First-principles data

Na2CdZn3AlGaSe8 (P1, no. 1), in the unit cell of Na2CdZn3AlGaS8 by DFT (r2SCAN) → long-wavelength refractive index (mean over directions) 2.365
BeZnTe2 (I-42d, no. 122) by DFT-PBEsol → long-wavelength refractive index (mean over directions) 2.873, birefringence (extraordinary less ordinary index) -0.033